Calculated properties

oxygen vacancy with an added hydrogen atom near the interface of orthorhombic HfO₂(100) deposited on amorphous SiO₂, 0.7 Å deep in the o-phase HfO₂, relative to interface 1
functional: r2SCAN meta-GGA
remark: one site in one model; the defect moves or rebonds away from this site; the passivant doesn't stay bonded at the defect; its depth differs with its charge; not checked against measurements
binding energy (positive if bound) relative to interstitial H 6.1 Å into the orthorhombic HfO2 (Fermi level at the VBM of orthorhombic HfO2): 0.57 eV
binding energy (positive if bound) relative to interstitial H 6.1 Å into the orthorhombic HfO2 (Fermi level at mid-gap of orthorhombic HfO2): 0.57 eV